| Crystal | Space group | System | Theory | Remark | Highest Γ-point phonon frequency [1/cm] |
|---|---|---|---|---|---|
| TaWSe3Te | P3m1 | - | rVV10 | without LO-TO splitting | 273 |
| orthorhombic BeSiN2 | - | - | HISS | without LO-TO splitting | 995 |
| FeS | P4/nmm | +2% uniaxial strain parallel to [100] | r2SCAN+D3(BJ) | without LO-TO splitting | 427 |
| VSi4C5 | P3m1 | - | PET-OMat-S (machine-learned potential) | without LO-TO splitting | 859 |
| V4W | I4/m | - | DFT (r2SCAN) | without LO-TO splitting | 264 |
| TaMoPt4 | Pmmm | - | hybrid DFT (HSE06) | without LO-TO splitting | 201 |
| Zn2Ge2P2SbAs | P1 | under biaxial strain of +2.4% in the (001) plane | DFT-PBEsol | without LO-TO splitting | 352 |
| CuZnAs | P63mc | - | PET-MAD-S 1.6 (machine-learned potential) | without LO-TO splitting | 235 |